Relaxed structures from a DFT study of O on C's site near the interface of SiO2 on the polar faces of 4H-SiC

They can include metastable forms and reference structures, such as a clean host or a free molecule. Learned potentials proposed many of the starting structures, and made any amorphous part.

A periodic cell (C90H8O64Si120, charge +1, net moment 1 μB), relaxed in HSE06:
282
Lattice="11.0972 0 0 -0.4268 11.089 0 -0.8096 0.6209 25.9901" pbc="T T T"
O 3.256 8.103 0.438
C 4.066 4.589 0.522
C 7.956 1.06 0.737
C 4.941 1.638 0.656
C 0.922 5.266 0.745
C 6.111 6.876 0.705
C 8.279 9.034 0.705
C 2.318 10.616 0.735
C 10.847 0.116 0.771
C 1.873 2.393 0.777
C 9.993 3.048 0.802
C 7.025 3.907 0.787
C 9.174 6.082 0.811
C 0.222 8.279 0.78
C 5.327 9.854 0.783
Si 3.622 2.874 1.26
Si 5.72 5.125 1.315
Si 2.701 5.627 1.301
Si 4.935 8.152 1.338
Si 1.875 8.917 1.319
Si 7.055 10.349 1.284
Si 1.443 0.686 1.393
Si 6.596 2.188 1.368
Si 0.577 3.556 1.416
Si 8.73 4.326 1.405
Si -0.228 6.582 1.45
Si 7.846 7.331 1.36
Si 9.992 9.5 1.38
Si 4.043 11.069 1.371
Si 9.622 1.366 1.51
C 6.59 2.151 3.246
C 3.615 2.883 3.178
C 5.718 5.108 3.203
C 2.737 5.795 3.191
C 7.865 7.315 3.233
C 4.843 8.064 3.187
C 1.926 8.787 3.183
C 7.032 10.309 3.193
C 4.033 11.033 3.241
C 1.466 0.66 3.264
C 9.595 1.379 3.339
C 0.608 3.594 3.283
C 8.73 4.356 3.27
C -0.224 6.567 3.292
C 10.001 9.511 3.253
Si 4.437 6.325 3.836
Si 6.587 8.569 3.832
Si 6.17 0.429 3.871
Si 3.182 1.169 3.872
Si 0.2 1.882 3.938
Si 8.294 2.629 3.902
Si 5.303 3.379 3.86
Si 2.327 4.086 3.867
Si 10.439 4.836 3.907
Si 7.431 5.588 3.865
Si 1.493 7.057 3.855
Si 9.576 7.797 3.894
Si 3.603 9.312 3.869
Si 0.617 10.017 3.873
Si 8.725 10.743 3.907
C 7.436 5.588 5.747
C 4.449 6.337 5.727
C 1.49 7.067 5.741
C 6.577 8.556 5.724
C 6.165 0.409 5.754
C 3.181 1.161 5.764
C 0.195 1.883 5.802
C 8.293 2.624 5.774
C 5.306 3.373 5.75
C 2.336 4.102 5.759
C 10.44 4.84 5.776
C 9.578 7.798 5.767
C 3.602 9.294 5.752
C 0.623 10.014 5.762
C 8.72 10.742 5.779
Si 1.479 0.655 6.409
Si 9.573 1.384 6.395
Si 6.582 2.13 6.386
Si 3.61 2.878 6.405
Si 0.632 3.614 6.398
Si 8.723 4.353 6.381
Si 5.724 5.103 6.369
Si 2.756 5.832 6.389
Si -0.221 6.57 6.376
Si 7.857 7.319 6.364
Si 4.877 8.058 6.376
Si 1.905 8.787 6.395
Si 10.008 9.52 6.401
Si 7.01 10.269 6.399
Si 4.034 11.017 6.398
C 5.721 5.105 8.243
C -0.215 6.575 8.244
C 7.856 7.327 8.233
C 1.476 0.659 8.291
C 9.572 1.382 8.259
C 6.577 2.118 8.261
C 3.611 2.874 8.292
C 0.638 3.618 8.265
C 8.726 4.35 8.251
C 2.755 5.834 8.279
C 4.882 8.057 8.263
C 1.905 8.789 8.277
C 10.01 9.527 8.278
C 7.01 10.271 8.283
C 4.032 11.012 8.286
Si 6.987 3.85 8.84
Si 9.159 6.109 8.826
Si 7.87 0.909 8.921
Si 4.88 1.643 8.949
Si 1.906 2.392 8.932
Si 10.034 3.097 8.856
Si 4.029 4.6 8.924
Si 1.048 5.338 8.917
Si 6.16 6.824 8.892
Si 3.185 7.557 8.921
Si 0.195 8.293 8.904
Si 8.293 9.039 8.905
Si 5.305 9.776 8.926
Si 2.329 10.514 8.92
Si -0.668 11.258 8.912
C 10.048 3.085 10.711
C 6.979 3.84 10.685
C 9.159 6.115 10.67
C 7.874 0.915 10.825
C 1.904 2.401 10.831
C 4.034 4.602 10.823
C 1.048 5.335 10.819
C 6.162 6.824 10.783
C 3.19 7.56 10.82
C 0.191 8.288 10.789
C 8.292 9.038 10.794
C 5.306 9.776 10.824
C 2.325 10.516 10.803
C -0.672 11.267 10.798
C 4.877 1.642 10.869
Si 8.728 4.348 11.094
Si 1.468 0.667 11.411
Si 5.768 5.086 11.39
Si -0.261 6.554 11.399
Si 7.879 7.292 11.39
Si 1.894 8.791 11.421
Si 10.01 9.535 11.397
Si 7.017 10.272 11.443
Si 9.583 1.418 11.458
Si 6.602 2.157 11.454
Si 3.597 2.894 11.504
Si 0.599 3.614 11.461
Si 2.761 5.836 11.457
Si 4.898 8.053 11.467
Si 4.019 10.99 11.484
C 8.736 4.332 12.815
C 1.473 0.67 13.264
C 5.815 5.074 13.266
C -0.288 6.524 13.296
C 7.898 7.261 13.281
C 1.875 8.788 13.292
C 10.013 9.55 13.262
C 7.016 10.273 13.329
C 9.579 1.445 13.428
C 6.618 2.171 13.38
C 0.56 3.619 13.409
C 2.781 5.851 13.357
C 4.917 8.047 13.405
C 4.016 10.972 13.402
C 3.579 2.914 13.461
Si 10.19 4.785 13.844
Si 7.635 5.429 13.791
Si 9.593 7.806 13.846
Si 8.353 2.874 13.873
Si 4.552 6.29 13.921
Si 1.418 7.063 13.895
Si 0.615 10.038 13.884
Si 8.726 10.768 13.928
Si 6.165 0.424 13.967
Si 3.158 1.139 13.962
Si 0.221 1.865 13.993
Si 5.346 3.407 13.96
Si 2.242 4.19 14.043
Si 6.663 8.519 13.963
Si 3.553 9.207 14.034
C 8.716 4.399 15.131
H 1.26 7.133 15.342
O 4.789 6.152 15.548
O 9.539 7.938 15.475
O 0.668 10.206 15.527
O 6.052 0.447 15.582
O 2.949 1.021 15.59
O 5.509 3.621 15.588
O 6.995 8.556 15.591
O 3.323 8.931 15.649
O 8.735 10.507 15.557
O 0.424 1.649 15.651
O 1.987 4.48 15.659
Si 8.491 8.999 16.126
Si 1.526 0.536 16.216
H 8.699 4.44 16.215
Si 5.18 4.905 16.516
Si 6.213 0.751 17.145
H 10.394 1.761 17.086
Si 2.398 5.131 17.094
O 2.442 6.745 17.09
Si 3.079 8.239 17.11
O 7.443 1.778 17.323
O 3.875 4.561 17.402
O 6.264 5.271 17.65
O 8.76 8.95 17.694
O 4.882 1.459 17.758
O 4.539 8.181 17.787
O 1.221 11.487 17.817
O 10.014 1.552 17.948
O 6.066 10.407 17.857
O 2.086 9.092 18.066
O 1.508 4.591 18.334
Si 8.601 2.159 18.379
O 8.707 3.78 18.513
Si 5.58 9.068 18.628
O 8.947 6.484 18.706
Si 8.397 7.992 18.936
Si 1.482 10.316 18.932
O 6.787 8.082 19.048
Si 4.55 2.22 19.152
Si 5.868 5.04 19.244
O 2.99 2.612 19.3
O 5.478 3.487 19.425
Si 8.682 5.079 19.477
Si 1.881 3.717 19.656
H 4.817 5.938 19.714
O 0.078 10.019 19.666
O 8.171 1.458 19.776
O 4.861 9.553 19.976
O 7.21 5.239 20.128
O 0.526 3.015 20.199
O 2.513 10.658 20.158
O 4.958 1.167 20.301
O 9.067 8.586 20.272
O 9.772 4.862 20.646
Si 4.062 10.761 20.655
Si -0.999 9.694 20.818
O 2.416 4.67 20.89
Si 8.672 1.166 21.272
Si -0.53 3.606 21.284
O 9.245 10.976 21.318
O 9.535 2.463 21.736
O 1.11 6.737 21.842
O -0.219 9.042 22.095
O 7.349 0.942 22.209
Si 1.641 5.241 22.193
O 4.533 10.652 22.209
O 0.38 4.242 22.491
Si 0.226 7.68 22.803
Si 5.622 11.521 23.047
O 10.015 6.832 23.266
O 2.501 5.436 23.556
O 5.182 1.526 23.837
O 8.822 4.486 24.134
O 1.182 8.019 24.117
O 2.392 10.3 24.23
O 9.726 2.051 24.336
O 4.255 3.739 24.267
O 5.013 6.067 24.302
O 3.946 8.305 24.339
O 6.681 8.255 24.308
O 6.173 10.659 24.294
O -0.011 11.313 24.329
O 2.591 1.74 24.392
O 8.723 10.383 24.356
Si 9.6 5.887 24.499
Si 3.676 5.17 24.625
Si 2.472 8.779 24.672
Si 4.1 2.241 24.76
Si 5.315 7.553 24.835
Si 7.322 9.688 24.84
Si 1.481 11.459 24.881
Si 9.616 11.655 24.897
Si 8.772 3.14 25.067
O -0.091 5.666 25.325
O 7.418 2.164 25.354
O 8.566 6.783 25.377
H 0.978 3.032 25.674
H 6.242 4.507 25.683
H -0.657 8.864 25.679
H 4.504 10.494 25.681

A periodic cell (C90H8O64Si120), relaxed in HSE06:
282
Lattice="11.0972 0 0 -0.4268 11.089 0 -0.8096 0.6209 25.9901" pbc="T T T"
C 4.067 4.518 0.522
C 4.963 1.624 0.663
C 0.93 5.227 0.712
C 6.024 6.897 0.736
C 8.313 9.01 0.725
C 10.875 0.083 0.798
C 7.981 1.029 0.76
C 1.896 2.345 0.791
C 10.014 3.019 0.808
C 7.041 3.899 0.795
C 9.184 6.078 0.805
C 5.341 9.842 0.825
C 2.358 10.583 0.846
C 0.366 8.26 0.863
Si 2.72 5.684 1.053
Si 3.644 2.837 1.266
Si 5.71 5.121 1.308
Si 7.072 10.314 1.307
Si 1.471 0.641 1.431
Si 6.619 2.175 1.368
Si 0.597 3.529 1.4
Si 8.75 4.317 1.401
Si -0.193 6.571 1.444
Si 7.807 7.32 1.359
Si 10.064 9.457 1.402
Si 4.075 11.061 1.405
Si 9.648 1.338 1.526
Si 4.755 8.201 1.47
Si 2.119 8.848 1.5
C 2.77 5.872 3.05
C 3.634 2.884 3.184
C 5.732 5.107 3.208
C 7.882 7.312 3.245
C 7.06 10.307 3.222
C 1.481 0.663 3.303
C 6.611 2.148 3.253
C 0.632 3.603 3.273
C 8.75 4.354 3.273
C -0.203 6.564 3.298
C 4.909 8.094 3.319
C 1.931 8.827 3.349
C 10.027 9.506 3.282
C 4.06 11.037 3.284
C 9.621 1.38 3.357
Si 2.358 4.132 3.804
Si 4.461 6.348 3.829
Si 6.196 0.427 3.89
Si 3.199 1.173 3.891
Si 0.227 1.892 3.947
Si 8.315 2.629 3.904
Si 5.323 3.382 3.858
Si 10.459 4.84 3.901
Si 7.446 5.589 3.864
Si 1.515 7.075 3.86
Si 9.595 7.791 3.898
Si 6.621 8.572 3.877
Si 0.63 10.026 3.931
Si 8.75 10.74 3.919
Si 3.633 9.319 3.952
C 2.358 4.131 5.726
C 4.46 6.34 5.737
C 6.188 0.414 5.778
C 3.196 1.17 5.787
C 0.214 1.897 5.815
C 8.31 2.628 5.783
C 5.326 3.376 5.756
C 10.454 4.845 5.778
C 7.452 5.592 5.755
C 1.51 7.065 5.758
C 9.598 7.8 5.782
C 6.614 8.564 5.77
C 3.627 9.312 5.822
C 0.628 10.031 5.815
C 8.741 10.75 5.797
Si 1.492 0.668 6.429
Si 9.592 1.392 6.399
Si 6.6 2.136 6.392
Si 3.624 2.894 6.395
Si 0.654 3.63 6.386
Si 8.739 4.358 6.381
Si 5.739 5.108 6.369
Si 2.775 5.841 6.394
Si -0.202 6.573 6.379
Si 7.881 7.321 6.38
Si 4.903 8.063 6.393
Si 1.918 8.795 6.412
Si 10.021 9.525 6.42
Si 7.033 10.276 6.419
Si 4.054 11.032 6.425
C 1.488 0.67 8.312
C 9.586 1.388 8.269
C 6.59 2.125 8.272
C 3.622 2.887 8.294
C 0.657 3.628 8.264
C 8.741 4.354 8.258
C 5.735 5.109 8.251
C 2.769 5.838 8.29
C -0.201 6.578 8.255
C 7.873 7.327 8.252
C 4.899 8.058 8.284
C 1.915 8.792 8.298
C 10.018 9.53 8.3
C 7.025 10.279 8.305
C 4.046 11.024 8.312
Si 7 3.856 8.845
Si 9.174 6.11 8.834
Si 7.883 0.917 8.929
Si 1.92 2.401 8.935
Si 10.051 3.103 8.855
Si 4.043 4.607 8.928
Si 1.063 5.344 8.919
Si 6.174 6.826 8.901
Si 3.198 7.561 8.928
Si 0.205 8.296 8.914
Si 8.304 9.041 8.917
Si 5.318 9.781 8.937
Si 2.34 10.52 8.93
Si -0.657 11.263 8.92
Si 4.892 1.654 8.955
C 10.059 3.089 10.714
C 6.988 3.844 10.694
C 9.169 6.115 10.68
C 7.883 0.92 10.835
C 1.913 2.407 10.838
C 4.044 4.605 10.832
C 1.058 5.338 10.826
C 6.171 6.824 10.794
C 3.197 7.562 10.83
C 0.197 8.289 10.8
C 8.299 9.039 10.806
C 5.313 9.779 10.836
C 2.331 10.52 10.814
C -0.665 11.27 10.808
C 4.885 1.648 10.879
Si 8.738 4.349 11.098
Si 1.476 0.672 11.414
Si 5.776 5.088 11.398
Si -0.253 6.555 11.403
Si 7.887 7.292 11.393
Si 1.9 8.794 11.424
Si 10.017 9.537 11.401
Si 7.024 10.275 11.445
Si 9.591 1.422 11.461
Si 6.61 2.161 11.461
Si 3.605 2.898 11.509
Si 0.608 3.617 11.463
Si 2.769 5.838 11.461
Si 4.904 8.054 11.471
Si 4.025 10.993 11.487
C 8.74 4.33 12.821
C 1.476 0.672 13.268
C 5.819 5.074 13.277
C -0.285 6.523 13.3
C 7.902 7.26 13.283
C 1.876 8.789 13.295
C 10.017 9.551 13.267
C 7.02 10.273 13.328
C 9.583 1.446 13.434
C 6.621 2.17 13.393
C 0.563 3.619 13.411
C 2.784 5.851 13.365
C 4.916 8.047 13.408
C 4.018 10.972 13.406
C 3.582 2.916 13.466
Si 10.194 4.785 13.848
Si 7.64 5.428 13.796
Si 9.596 7.806 13.844
Si 8.357 2.874 13.88
Si 4.554 6.29 13.928
Si 1.42 7.065 13.896
Si 0.617 10.04 13.884
Si 8.728 10.767 13.929
Si 6.168 0.418 13.968
Si 3.161 1.141 13.963
Si 0.224 1.867 13.994
Si 5.348 3.408 13.967
Si 2.243 4.188 14.045
Si 6.66 8.517 13.952
Si 3.551 9.206 14.035
C 8.722 4.401 15.137
H 1.256 7.137 15.341
O 9.533 7.933 15.473
O 0.666 10.21 15.528
O 6.056 0.41 15.583
O 2.95 1.024 15.591
O 5.501 3.621 15.598
O 4.785 6.153 15.558
O 6.978 8.548 15.581
O 3.306 8.923 15.649
O 8.728 10.5 15.559
O 0.422 1.653 15.654
O 1.976 4.468 15.66
Si 8.472 8.988 16.11
Si 1.525 0.541 16.213
H 8.707 4.442 16.222
Si 5.166 4.903 16.525
Si 6.2 0.725 17.144
H 10.382 1.743 17.09
Si 2.375 5.118 17.098
O 2.403 6.731 17.085
Si 3.025 8.231 17.103
O 7.433 1.748 17.314
O 3.857 4.563 17.406
O 4.869 1.448 17.728
O 6.245 5.255 17.666
O 8.704 8.915 17.676
O 4.464 8.183 17.811
O 1.218 11.495 17.812
O 9.995 1.528 17.947
O 6.024 10.386 17.879
O 2.015 9.078 18.04
O 1.487 4.57 18.334
Si 8.584 2.141 18.374
O 8.689 3.762 18.498
Si 5.521 9.051 18.647
O 8.907 6.454 18.717
Si 8.312 7.951 18.9
Si 1.434 10.306 18.917
O 6.705 8.014 19
Si 4.516 2.189 19.125
O 2.951 2.558 19.235
Si 5.842 5.009 19.257
O 5.435 3.46 19.418
Si 8.662 5.043 19.488
Si 1.86 3.663 19.639
O -0.003 10.021 19.585
H 4.799 5.911 19.734
O 8.138 1.457 19.77
O 4.837 9.534 20.017
O 7.188 5.188 20.14
O 0.494 2.975 20.172
O 8.921 8.618 20.215
O 2.463 10.612 20.156
O 4.911 1.131 20.268
O 9.755 4.814 20.648
Si 10.007 9.682 20.726
Si 4.011 10.743 20.676
O 2.449 4.556 20.886
Si 8.637 1.149 21.267
Si -0.54 3.558 21.288
O 9.218 10.972 21.282
O 0.958 6.546 21.608
O 9.506 2.435 21.741
O -0.337 8.92 21.923
O 7.319 0.9 22.186
Si 1.638 5.171 22.153
O 4.455 10.694 22.238
O 0.407 4.138 22.49
Si 0.096 7.527 22.562
Si 5.611 11.498 23.068
O 9.92 6.705 23.157
O 2.511 5.502 23.488
O 1.133 7.918 23.706
O 5.285 1.572 23.871
O 8.81 4.419 24.136
O 3.958 8.152 24.117
O 3.997 3.625 24.188
O 6.165 10.591 24.271
O 2.708 1.395 24.383
O 9.79 1.996 24.354
O 5.033 5.944 24.385
O 6.663 8.195 24.364
O 8.717 10.352 24.371
O 0.028 11.18 24.403
Si 9.569 5.841 24.471
Si 2.411 8.322 24.539
Si 3.637 5.107 24.615
O 2.342 9.913 24.607
Si 4.092 2.147 24.768
Si 5.265 7.495 24.844
Si 7.318 9.64 24.861
Si 9.655 11.59 24.927
Si 1.516 11.214 25.01
Si 8.814 3.08 25.078
O -0.117 5.644 25.282
O 7.475 2.097 25.372
O 8.567 6.755 25.364
H 1.007 2.956 25.686
H 6.264 4.501 25.691
H 4.471 10.425 25.726
H -0.437 8.858 25.756
O 2.19 7.491 25.917

A periodic cell (C90H8O64Si120), relaxed in HSE06:
282
Lattice="11.0972 0 0 -0.4268 11.089 0 -0.8096 0.6209 25.9901" pbc="T T T"
C 4.081 4.611 0.549
C 4.957 1.642 0.644
C 0.146 8.321 0.744
C 8.258 9.057 0.721
C 2.311 10.71 0.679
C 10.839 0.153 0.77
C 7.947 1.061 0.759
C 1.88 2.444 0.78
C 10.016 3.083 0.816
C 7.05 3.909 0.801
C 1.014 5.368 0.758
C 9.21 6.099 0.819
C 6.192 6.857 0.762
C 5.244 9.756 0.832
Si 1.917 8.897 0.999
O 3.48 7.263 1.129
Si 3.64 2.884 1.258
Si 5.759 5.126 1.33
Si 2.819 5.738 1.331
Si 7.004 10.326 1.304
Si 1.448 0.722 1.377
Si 6.6 2.196 1.375
Si 0.611 3.624 1.413
Si 8.749 4.351 1.411
Si -0.204 6.634 1.45
Si 7.882 7.339 1.375
Si 9.976 9.533 1.375
Si 4.019 11.063 1.352
Si 9.626 1.388 1.513
Si 4.956 8.014 1.474
C 1.95 8.798 3.078
C 3.63 2.891 3.184
C 5.741 5.111 3.226
C 2.76 5.789 3.217
C 7.039 10.318 3.213
C 4.04 11.041 3.234
C 1.476 0.679 3.253
C 9.604 1.398 3.344
C 6.6 2.16 3.256
C 0.623 3.615 3.286
C 8.747 4.372 3.28
C -0.205 6.588 3.295
C 7.895 7.331 3.256
C 4.92 8.065 3.305
C 10.012 9.532 3.252
Si 1.523 7.091 3.821
Si 3.608 9.306 3.838
Si 0.657 10.012 3.819
Si 6.173 0.434 3.87
Si 3.193 1.174 3.861
Si 0.214 1.896 3.928
Si 8.306 2.644 3.903
Si 5.317 3.386 3.867
Si 2.342 4.095 3.877
Si 10.458 4.858 3.905
Si 7.452 5.605 3.876
Si 4.466 6.326 3.879
Si 9.601 7.817 3.895
Si 6.622 8.58 3.883
Si 8.739 10.759 3.904
C 1.511 7.084 5.731
C 3.612 9.304 5.746
C 0.643 10.022 5.739
C 6.178 0.418 5.76
C 3.194 1.171 5.761
C 0.209 1.896 5.799
C 8.306 2.637 5.78
C 5.32 3.381 5.762
C 2.35 4.112 5.768
C 10.456 4.855 5.78
C 7.453 5.6 5.762
C 4.467 6.338 5.761
C 9.598 7.812 5.774
C 6.609 8.571 5.766
C 8.736 10.757 5.782
Si 1.492 0.661 6.393
Si 9.588 1.397 6.39
Si 6.594 2.138 6.386
Si 3.623 2.885 6.405
Si 0.645 3.625 6.395
Si 8.739 4.365 6.382
Si 5.742 5.109 6.381
Si 2.768 5.845 6.389
Si -0.198 6.586 6.368
Si 7.881 7.331 6.377
Si 4.893 8.072 6.376
Si 1.92 8.801 6.382
Si 10.031 9.535 6.388
Si 7.028 10.284 6.407
Si 4.044 11.023 6.389
C -0.199 6.585 8.244
C 7.874 7.334 8.246
C 1.488 0.667 8.285
C 9.585 1.392 8.26
C 6.59 2.127 8.266
C 3.623 2.883 8.296
C 0.651 3.627 8.267
C 8.741 4.359 8.257
C 5.736 5.112 8.256
C 2.765 5.843 8.284
C 4.894 8.068 8.269
C 1.917 8.799 8.274
C 10.025 9.539 8.275
C 7.025 10.285 8.294
C 4.044 11.021 8.286
Si 7.001 3.858 8.843
Si 9.175 6.117 8.828
Si 7.884 0.92 8.922
Si 4.892 1.65 8.945
Si 1.917 2.398 8.926
Si 10.047 3.105 8.855
Si 4.041 4.609 8.923
Si 1.06 5.347 8.915
Si 6.173 6.834 8.893
Si 3.196 7.568 8.917
Si 0.209 8.303 8.899
Si 8.309 9.05 8.903
Si 5.317 9.786 8.925
Si 2.34 10.523 8.913
Si -0.654 11.267 8.906
C 10.058 3.093 10.713
C 6.989 3.847 10.69
C 9.171 6.121 10.673
C 7.885 0.924 10.828
C 1.914 2.408 10.829
C 4.044 4.609 10.826
C 1.058 5.342 10.821
C 6.172 6.831 10.786
C 3.199 7.568 10.82
C 0.2 8.295 10.787
C 8.304 9.047 10.795
C 5.316 9.784 10.826
C 2.333 10.524 10.8
C -0.661 11.275 10.796
C 4.887 1.649 10.871
Si 8.739 4.354 11.094
Si 1.478 0.675 11.406
Si 5.777 5.093 11.39
Si -0.251 6.561 11.397
Si 7.89 7.3 11.386
Si 1.902 8.8 11.416
Si 10.021 9.543 11.393
Si 7.026 10.28 11.439
Si 9.594 1.425 11.456
Si 6.612 2.164 11.455
Si 3.606 2.901 11.501
Si 0.609 3.621 11.458
Si 2.77 5.843 11.455
Si 4.906 8.06 11.464
Si 4.027 10.997 11.479
C 8.744 4.337 12.816
C 1.48 0.677 13.262
C 5.822 5.08 13.269
C -0.281 6.53 13.295
C 7.905 7.268 13.279
C 1.881 8.795 13.288
C 10.021 9.557 13.26
C 7.023 10.279 13.326
C 9.587 1.451 13.429
C 6.625 2.176 13.385
C 0.567 3.624 13.407
C 2.787 5.857 13.358
C 4.922 8.053 13.404
C 4.021 10.977 13.398
C 3.585 2.921 13.46
Si 10.198 4.791 13.843
Si 7.643 5.435 13.791
Si 9.6 7.813 13.841
Si 8.36 2.88 13.874
Si 4.558 6.296 13.921
Si 1.424 7.071 13.892
Si 0.621 10.045 13.88
Si 8.732 10.774 13.925
Si 6.169 0.426 13.964
Si 3.164 1.145 13.958
Si 0.229 1.872 13.991
Si 5.351 3.413 13.959
Si 2.248 4.195 14.041
Si 6.667 8.524 13.954
Si 3.557 9.212 14.03
C 8.725 4.406 15.132
H 1.262 7.145 15.338
O 4.789 6.156 15.549
O 9.542 7.943 15.471
O 0.673 10.213 15.524
O 6.041 0.434 15.578
O 2.956 1.026 15.587
O 5.508 3.624 15.589
O 6.993 8.558 15.584
O 3.318 8.932 15.645
O 8.737 10.511 15.554
O 0.431 1.656 15.65
O 1.983 4.481 15.657
Si 8.487 9.001 16.117
Si 1.532 0.542 16.213
H 8.708 4.447 16.216
Si 5.174 4.907 16.517
Si 6.2 0.741 17.141
H 10.387 1.758 17.082
Si 2.388 5.128 17.095
O 2.429 6.743 17.085
Si 3.062 8.238 17.103
O 7.431 1.768 17.301
O 3.867 4.562 17.399
O 6.253 5.266 17.656
O 8.74 8.942 17.684
O 4.872 1.448 17.756
O 4.518 8.177 17.783
O 1.228 11.492 17.813
O 9.996 1.54 17.937
O 6.052 10.398 17.855
O 2.067 9.091 18.053
O 1.5 4.588 18.333
Si 8.583 2.149 18.365
O 8.687 3.769 18.492
Si 5.559 9.061 18.628
O 8.921 6.469 18.683
Si 8.368 7.976 18.917
Si 1.466 10.313 18.928
O 6.76 8.063 19.028
Si 4.531 2.204 19.152
Si 5.852 5.025 19.248
O 2.972 2.6 19.28
O 5.462 3.471 19.42
Si 8.667 5.066 19.463
O 0.044 10.024 19.623
Si 1.864 3.701 19.655
H 4.802 5.921 19.721
O 8.137 1.447 19.754
O 4.84 9.545 19.974
O 7.199 5.221 20.124
O 0.502 2.997 20.173
O 9.03 8.579 20.243
O 2.492 10.637 20.161
O 4.927 1.151 20.302
O 9.762 4.847 20.62
Si 4.042 10.744 20.674
Si 10.067 9.687 20.781
O 2.402 4.629 20.9
Si 8.64 1.153 21.253
Si -0.552 3.585 21.267
O 9.214 10.967 21.28
O 9.503 2.45 21.706
O 1.054 6.676 21.788
O -0.252 9.014 22.027
O 7.324 0.933 22.187
Si 1.607 5.207 22.197
O 4.54 10.638 22.215
O 0.351 4.195 22.479
Si 0.195 7.656 22.748
Si 5.594 11.554 23.052
O 9.978 6.816 23.23
O 2.439 5.37 23.571
O 5.144 1.609 23.747
O 1.14 8.015 24.006
O 2.306 10.401 24.081
O 8.814 4.526 24.164
O 9.67 2.086 24.326
O 4.333 3.83 24.319
O 4.876 6.228 24.273
O 6.523 8.368 24.326
O -0.044 11.419 24.304
O 2.584 1.869 24.352
O 8.677 10.423 24.362
O 6.144 10.784 24.355
Si 9.593 5.933 24.514
Si 3.641 5.227 24.641
Si 4.108 2.313 24.739
O 3.73 8.425 24.668
Si 2.176 8.952 24.826
Si 1.473 11.566 24.812
Si 10.01 0.607 24.895
Si 5.16 7.678 24.916
Si 7.263 9.748 24.864
Si 8.751 3.178 25.087
O -0.09 5.741 25.343
O 7.394 2.202 25.379
O 8.538 6.827 25.374
H 0.994 3.087 25.677
H 6.248 4.525 25.696
H -0.821 8.837 25.655
H 4.435 10.368 25.731
